TASK on r²SCAN+rVV10 geometries predicts that a wurtzite-phase AlN (0001) layer between two grounded Ru (0001) contacts (8 cation planes thick, hcp Ru strained to fit the film, abrupt single-domain model, with 1 N added for each outermost cation at its top interface, polarized toward the top interface) (remark: not checked against measurements) has an out-of-plane electric field E_z inside the film (negative if antiparallel to P) of 0.8 MV/cm.

HISS gives N on O's site next to N on O's site in monoclinic HfO2 (P21/c) (on the O site with 4 Hf neighbours at a mean 2.20 Å and the O site with 4 Hf neighbours at a mean 2.20 Å, net spin 1 μB at charge -1 and 0 μB at charge -2, in a metastable form at charge -2) (remark: one charge is never the lowest (negative U); the pair isn't bound at some charges; such barriers missed their lab check, and real ones can be far lower) an E_b,n (classical, CC diagram, q = -1 before capture) of 1.35 eV and a nonradiative electron capture barrier in the Marcus approximation, charge state -1 before capture of 1.69 eV.

r²SCAN with semicore states gives an O atom (bonded to 3 Ga at 1.87 to 1.98 Å) in a-In-Ga-O (cation ratio In:Ga = 1:2) (quenched, defect-free, sample ID 6) (remark: such values missed their lab check; a learned potential made the glass) an electric quadrupole coupling constant C_Q of the O-17 nucleus of 5.11 MHz.

PBEsol predicts that Al,Gd-codoped polar orthorhombic (Pca2_1) HfO2 with Al on 6.25% and Gd on 6.25% of the cation sites and compensating vacancies on 3.12% of the O sites (zero external stress, random alloy modelled by one Hf28Al2Gd2O62 SQS) (remark: not checked against measurements; the polar phase is strongly distorted) has a unit-cell dimension a of 5.194 Å, a lattice constant b of 5.055 Å and a c lattice parameter of 5.055 Å.

HSE06 gives Ge on Ga's site with added H near the interface of amorphous HfO2 on amorphous InGaZnO4 (2.9 Å into the amorphous InGaZnO4 from interface 1) (remark: one site in one model; not checked against measurements) a dissociation energy for release of a free H atom, E_F = E_VBM of a-InGaZnO4 of 5.33 eV, an E_bind of H (isolated-atom reference, positive = stable against loss of the atom), E_F at mid-gap of amorphous InGaZnO4 of 4.01 eV and a binding energy E_b referenced to an isolated H atom, positive for a bound state, for the Fermi level at the conduction band minimum of amorphous InGaZnO4 of 2.70 eV.

DD-PBE0 on HSE06 geometries predicts that Li on Ga's site next to Si on Ga's site in beta-Ga2O3 (C2/m) (charge 0, spin 1/2, on the Ga site with 4 O at a mean 1.84 Å and the Ga site with 4 O at a mean 1.84 Å, about C1 symmetry, nucleus: Ga with 4 O at 1.83 to 1.87 Å, 3.34 Å from the atom with the most spin) has a C_Q(⁶⁹Ga) of 16.4 MHz and a Voronoi spin population of the atom of -0.002 electrons.

r2SCAN gives an O atom (bonded to 1 Ga and 2 Zn; 3.38 Å from the defect) at an O vacancy (charge +2; the missing O was bonded to 2 Ga and 2 Zn; nearest metals Ga at 2.2 Å, Zn at 2.4 Å, Zn at 2.5 Å, Ga at 2.6 Å and Ga at 3.2 Å) in a-Ga-Zn-O (cation ratio Ga:Zn = 1:1) (remark: not checked against measurements; a learned potential made the glass; without the cell's charged background, about 0.2 eV higher per unit of positive charge; with the core hole its sign may differ) an initial-state ΔBE(O 1s) vs. the O mean in the defect-free film of -0.28 eV and an initial-state oxygen 1s core-electron binding energy minus that of the same atom without the defect of 0.00 eV.

HSE06 gives a C–Sr defect pair (C_O–Sr_Zr) in monoclinic zirconium oxide (charge -1, spin 1/2, on the O site with 3 Zr at a mean 2.09 Å, about C1 symmetry, nucleus: Sr with 6 O at 2.29 to 2.50 Å, part of the defect, 2.9 Å from the atom with the most spin) an electric quadrupole coupling constant of strontium-87 of 67.6 MHz, an EFG asymmetry parameter η of 0.34, a Voronoi spin population of the atom of 0.003 electrons, a site-projected net spin of s character (PAW sphere) of -0.001 electrons and a d-orbital spin population in the atom's PAW sphere of 0.001 electrons.

r²SCAN+rVV10 gives the reaction Si-CH3 + HBr → Si-Br + CH4 of one molecule with one Si-CH3 bond in methylated silica glass (SiCOH) with equal numbers of methyl groups and Si atoms (simulation cell Si22C22O33H66) (at one 1.84 Å bond picked as typical, with the attacked Si bonded to O at 1.62, O at 1.63, O at 1.63 and C at 1.84 Å, and the leaving C to 3 H and 1 Si at angles of 111°, 111° and 111° to the bond, in the product) (remark: the glass is a bond-switching model) a distance between the attacked Si and the Br of the molecule of 2.21 Å.

harmonic transition-state theory on optB88-vdW//rev-vdW-DF2 predicts that the reaction Ir(EtCp)(CO)2* → Ir(cyclo[C(CHCH3)CHCHCHCH])(CO)2* + H* on Ir(111) precovered with 1.9 (EtCp) per nm² (supercell area of 1.61 nm²) (remark: the same calculation in rev-vdW-DF2 missed its lab check on clean surfaces' barriers; an adsorbate's ring lies on the surface, and has nearly left its metal; may be too fast, as any rise to the separated fragments isn't counted) has a lg(k_fwd/s⁻¹) at 200 °C of 9.9, a lg(k_fwd/s⁻¹) at 300 °C of 10.5 and a lg(k_fwd/s⁻¹) at 400 °C of 11.0.

HSE06 + one-dimensional multiphonon theory predicts that Ru substituting for Zn (Ru_Zn) in zinc(II) oxide (total magnetization (μB): 4 for q = +2, 5 for q = +1, metastable minimum for q = +2) (remark: a lower electronic state was found; one vibration describes it poorly; other routes probably dominate; such values missed their lab check badly, and real capture can be far faster) has a hole capture cross-section σ_p at 450 K via direct multiphonon emission, defect charge q = +1 before capture of 4.4e-22 cm², a C_p (300 K, direct multiphonon capture, defect charge q = +1 before capture) of 3.6e-16 cm³/s and an apparent activation energy E_σ for hole capture at charge +1, from the cross-section near 300 K of 0.17 eV.

ωB97X-D3(BJ) predicts that the gas-phase protonolysis TS for RuO(NH2)F3 + NH3 → RuO(NH2)2F2 + HF (singlet reaction channel) has a r_H–F (forming bond) of 1.15 Å and a BO_Mayer(H–F) of the forming bond of 0.49.

r²SCAN ΔSCF predicts that an In atom (neighbours O at 2.10, 2.20, 2.23, 2.24 and 2.41 Å; H at 1.80 Å; nearest metal Zn at 3.09 Å; 1.8 Å from the defect) at an O vacancy with one H 3.4 Å away (charge -1; as H on metal; the missing O was bonded to 3 In and 1 Ga; the metals nearest to the vacant site are Ga at 1.5 Å, Zn at 1.9 Å, Ga at 2.2 Å, Zn at 3.2 Å and Ga at 3.3 Å) in InGaZnO4 in the amorphous phase (remark: not checked against measurements; a learned potential made the glass; metals trap two of the electrons, and in HSE06 such forms are almost never as stable as charge +1; without the cell's charged background, about 0.2 eV higher per unit of positive charge) has an In 3d core-level binding energy shift relative to the In average in the defect-free film of -0.29 eV.

PBEsol predicts that a single Ta atom adsorbed on Zr(0001) (remark: the same calculation in r2SCAN+rVV10 missed its lab check on barriers; the search for paths was incomplete) has an E_a for hopping along the fast-diffusion direction of 0.206 eV and an exchange diffusion barrier with a surface atom of 0.395 eV.

PBE0-D3(BJ)//ωB97X-D3(BJ) gives the gas-phase abstraction Pt(CH3)2(CO)2 + NH2 → Pt(CH2)(CH3)(CO)2 + NH3 (remark: the same calculation in ωB97M-V missed its lab check on transition metals' reaction enthalpies) a molar reaction enthalpy Δ_rH at T = 298 K of -40.5 kJ mol⁻¹.

HSE06 gives a Mo interstitial (Mo_i) in corundum (aluminium oxide) (charge +1, spin 1/2, about Ci symmetry, nucleus: Mo with 6 O at 2.12 to 2.14 Å and 2 Al at 2.26 Å, part of the defect and with the most spin) (remark: transition-metal guests' couplings missed their lab check; the orbital term is left out, and may be large) a ⁹⁵Mo Fermi contact coupling of 101 MHz and an anisotropic ⁹⁵Mo hyperfine constant b (A∥ = a + 2b) of -22.9 MHz.

DD-r²SCAN predicts that a Fe interstitial (Fe_i) in gallium(III) arsenide (total magnetization (μB): 4 for q = +2, 3 for q = +1, metastable minimum for q = +1) (remark: such values missed their lab check) has a Franck–Condon shift d_FC in charge state +2, from the geometry of charge state +1 of 0.16 eV, a S (q = +2, from the q = +1 geometry) of 9.8, an accepting-mode phonon energy ħΩ for charge state +2, along the +2/+1 configuration coordinate of 15 meV, a Franck–Condon shift d_FC in charge state +1, from the geometry of charge state +2 of 0.15 eV, a S (q = +1, from the q = +2 geometry) of 9.4 and an accepting-mode phonon energy ħΩ for charge state +1, along the +2/+1 configuration coordinate of 15 meV.

HSE06 + one-dimensional multiphonon theory predicts that a Zr–Zr defect pair (Zr_Si–Zr_Si) in α-quartz silicon dioxide (P3221) (total magnetic moment 1 μB for q = +1 and 0 μB for q = 0) (remark: it has rearranged away from the named sites; the pair isn't bound at some charges; one vibration describes it poorly; from an extrapolated curve; other routes probably dominate; such values missed their lab check badly, and real capture can be far faster) has a hole capture cross-section σ_p at 300 K via direct multiphonon emission, defect charge q = 0 before capture of 4e-19 cm², a hole capture cross-section σ_p at 150 K via direct multiphonon emission, defect charge q = 0 before capture of 2e-21 cm², a hole capture cross-section σ_p at 450 K via direct multiphonon emission, defect charge q = 0 before capture of 3e-18 cm², a C_p (300 K, direct multiphonon capture, defect charge q = 0 before capture) of 2.3e-12 cm³/s and an apparent activation energy E_σ for hole capture at charge 0, from the cross-section near 300 K of 0.15 eV.

HSE06 on r²SCAN geometries predicts that V substituting for Si at an undissociated 60° dislocation in silicon (Fd-3m) (Burgers vector 1/2⟨110⟩, line along ⟨110⟩, glide plane (111), core structure: glide set, with a 5/7 ring and its core atoms paired along the line, one defect per 15.4 Å of line) (remark: the same calculation in r2SCAN missed its lab check) has an E_b to the dislocation (E_b > 0 attractive), E_F − E_VBM = 0.23 eV of 1.49 eV and an E_b to the dislocation (E_b > 0 attractive), E_F − E_VBM = 0.73 eV of 0.99 eV.

r²SCAN with semicore states predicts that an O atom (bonded to 1 In and 2 Ga at 1.80 to 2.16 Å) in amorphous In-Ga-Zn oxide (In:Ga:Zn = 1:4:1) (defect-free, quenched sample 8) (remark: such values missed their lab check; a learned potential made the glass) has an electric quadrupole coupling constant C_Q of the O-17 nucleus of 5.50 MHz.

rev-vdW-DF2 gives SiHCl3* dissociating to SiHCl2* and Cl* on δ-Ni2Si(100) (b < a < c), Ni-terminated and precovered with 22.9 Ni/nm² (supercell area of 1.05 nm²) (remark: not checked against measurements; an adsorbed state may be short-lived; it may split as it lands) a ΔE_rxn (species adsorbed separately) of -2.22 eV.

rev-vdW-DF2 gives TaI2 on Al-precovered (17.2 nm⁻²), Al-terminated Al3Ta(110) (supercell area of 1.4 nm²) (remark: the surface itself rearranges; an adsorbed state may be short-lived) a net Bader charge of the adsorbate of -1.35 e, an adsorption-induced work function shift Δφ of 0.39 eV and a harmonic ν_max of the adsorbate of 190 cm⁻¹.

harmonic transition-state theory on rev-vdW-DF2 predicts that the dissociation of adsorbed CH3CH(CH3)OH into CH3CH(CH2)OH* and H* on Ru(0001) bearing 1.3 hexafluoroacetylacetonate per nm² (1.59 nm² cell, hfac: hexafluoroacetylacetonate) (remark: this method missed its lab check on clean surfaces' barriers; may be too fast, as any rise to the separated fragments isn't counted) has a lg(k_fwd/s⁻¹) at 200 °C of 7.1, a lg(k_fwd/s⁻¹) at 300 °C of 8.0 and a lg(k_fwd/s⁻¹) at 400 °C of 8.6.

HSE06 predicts that Li substituting for Mg (Li_Mg) in magnesia (charge +1, spin 1, about Cs symmetry, nucleus: O with 6 Mg at 2.08 to 2.14 Å, 2.96 Å from the atom with the most spin, mean of 2 alike) (remark: HSE06, which gave the structure, may spread the hole too far) has a smallest-magnitude principal value of the ¹⁷O hyperfine tensor of 2.01 MHz, an intermediate-magnitude principal value of the ¹⁷O hyperfine tensor of 2.04 MHz, a ¹⁷O principal hyperfine coupling constant (largest in magnitude) of -6.95 MHz and a core-polarisation term of the isotropic ¹⁷O HFCC of 2.44 MHz.

ωB97M-V/SMD//B3LYP-D4 gives hydrolytic cleavage of the indium–arsenic bond of the InAs model compound In(OH)2(H2O)-AsH2 by H3O⁺ in aqueous acid (no further explicit solvent waters, etchant at 1 M, hydrolysis pathway) (remark: this method missed its lab check; the metal has fewer neighbors than in many solids, so may react far more easily than its film; the metal may hold too few waters; with so few waters the barrier may be far off; ωB97M-V's barriers on metals are below measured ones) a gas-phase electronic component of the free-energy barrier at 25 °C of 150.0 kJ mol⁻¹, a continuum solvation term of the activation Gibbs energy ΔG‡ at 25 °C of -23.0 kJ mol⁻¹, a vibrational zero-point term in the activation Gibbs energy at T = 25 °C of -10.3 kJ mol⁻¹, a thermal enthalpy part of the Gibbs energy barrier at 25 °C of -6.9 kJ mol⁻¹ and an entropy correction (-TΔS) to the Gibbs activation energy at 25 °C of 14.7 kJ mol⁻¹.

RPBE gives diffusion of the Ga_Ag-Va_Ag complex in elemental silver (path: the lowest for long-range travel) a migration barrier E_m of 0.43 eV.

B3LYP-D4/C-PCM predicts that Ge-Ge bond cleavage in Ge(OH)3-GeH3 (a cluster model of germanium) by NH2O⁻ in aqueous solution (extra explicit waters: 3, etchant: 1 M, mechanism: associative) (remark: this method missed its lab check; ωB97M-V's barriers for Ge and SiGe are far above those from measured etch rates) has a ΔG(lower → upper point) at T = 25 °C using the barrier-determining pair from ωB97M-V of 99.1 kJ mol⁻¹.

r2SCAN predicts that Pt impurity in trinickel silicide (Pm-3m) (rich limits from the elemental reference phases or the onset of spontaneous vacancy formation, neglecting secondary compound phases) (remark: not checked against measurements) has a Q_int (equilibrium, Ni-rich, from the most stable site) of 5.04 eV and a Q_int (equilibrium, Si-rich, from the most stable site) of 5.62 eV.

transition-state theory with Eckart tunneling on ωB97M-V//ωB97X-D3(BJ) predicts that gas-phase ligand exchange between SiH2I2 and SiCl4 to form SiHClI2 and SiHCl3 (remark: not checked against measurements) has a log₁₀ of the rate coefficient in cm³ molecule⁻¹ s⁻¹ at 100 °C in the high-pressure limit of -40.9, a log₁₀ of the rate coefficient in cm³ molecule⁻¹ s⁻¹ at 200 °C in the high-pressure limit of -35.5, a log₁₀ of the rate coefficient in cm³ molecule⁻¹ s⁻¹ at 300 °C in the high-pressure limit of -32.0 and a log₁₀ of the rate coefficient in cm³ molecule⁻¹ s⁻¹ at 400 °C in the high-pressure limit of -29.5.

RPBE gives a regular Hf-O bond near the interface of an orthorhombic HfO2(100) film on amorphous SiO2 (0.6 Å into the orthorhombic HfO2 from interface 1, total charge 0, reaction: Hf-O + H2O → Hf-OH + H-O) (remark: one path at one site in one model; not checked against measurements) an E_IS − E(site⁰) − E(H2O, gas) of 0.01 eV and a formation energy of the final state from the neutral site and gas-phase H2O of 0.63 eV.

HSE06 on r²SCAN geometries gives CdTe (F-43m) with Sb on 3.12% of the Te sites (4.5×10²⁰ cm⁻³) (periodic array of neutral dopants, at the undoped r2SCAN+rVV10 lattice, no spin-orbit coupling) (remark: not checked against measurements) a mean Sb-p state energy in the valence band, E − E_VBM of -0.45 eV, a bottom of the Sb p level in the valence band (above the valence band edge) of -0.45 eV, a top of the Sb p level in the valence band above the valence band edge of -0.45 eV, a Sb p-level occupancy in the valence band of 100 % and a share on Sb of the Sb p level in the valence band of 33 %.

LDA gives a bilayer of boron phosphide on MoSSe (S-Mo-Se from the bottom) in AbA Ac stacking (sites lettered from the bottom, anions in capitals, strained to a common lattice) (remark: not checked against measurements) an energy difference from the AbA Ba stacking of 26.59 meV per unit cell, a spacing of the atomic planes bounding the van der Waals gap of 3.722 Å and an electrostatic potential difference (vacuum above minus vacuum below) of 826.9 mV.